First-principles data

We ran r2SCAN+rVV10 on a neutral silver vacancy (V_Ag) in SnHgAg2TeS3 (Cm) (Ag-rich) and found that its formation energy E_f is 0.5 eV.
When gallium(II) sulfide (Pnnm) is calculated with r2SCAN meta-GGA, the bulk modulus B0 is 38 GPa. When GaS (P63/mmc) is measured, the bulk modulus is 37 GPa.
We ran HSE06 hybrid DFT on Ag2ZnSiS4 (Pc) and found that its calculated Eg is 3.0 eV. In the lab, it shows a band gap of 3.28 eV (monoclinic, direct).
We ran r2SCAN meta-GGA on a Zr4CN(101) slab (I4_1md) and found that its surface energy per unit area is 2.0 J m⁻².